Computed values

Formula & Space group & Method & Result & experiment \\
\hline
Ca1 Cu1 O7 P2 & P21/c & PBE+D3 & ε(0) 8.8 & static permittivity 7.33 (ceramic, microwave frequency) \\
Ba2NiWO6 & Fm-3m & PBEsol & spin contribution to the Ni magnetic moment 1.53 μ_B & ordered moment 2.3 μB (perovskite, for Ni, neutron diffraction) \\
Mg3 N4 Si1 Sr1 & I41/a & optB86b-vdW & E_f -1.15 eV/atom & - \\
CZTS (Cu2ZnSnS4) & I-4 & r2SCAN+rVV10 & energy of cohesion 3.79 eV/atom & - \\